monoclinic Hf3Pd4As4 (Pm, No. 6), (100) face by r²SCAN (remark: on the first side of (100), S next to Hf, H to As) → r2SCAN H2S* dissociation barrier 0.11 eV, adsorption energy ΔE_ads of H2S dissociated into neighboring fragments, calculated with r2SCAN -1.49 eV, energy of the H2S dissociation transition state with the r2SCAN functional -1.05 eV
Pd6SiTe2 (P-62m), (10-10) surface by r²SCAN (remark: on (10−10), next to Pd) → r2SCAN H2S* dissociation barrier 0.27 eV, energy of the H2S dissociation transition state with the r2SCAN functional -0.27 eV, adsorption energy ΔE_ads of H2S dissociated into neighboring fragments, calculated with r2SCAN -0.98 eV
rhombohedral Pd4Ge3As9 (R3, No. 146), (02-21) face by r²SCAN (remark: on the GeAs3 side of (02−21), S next to Ge, H to As) → r2SCAN H2S* dissociation barrier 0.07 eV, energy of the H2S dissociation transition state with the r2SCAN functional -0.34 eV, adsorption energy ΔE_ads of H2S dissociated into neighboring fragments, calculated with r2SCAN -0.71 eV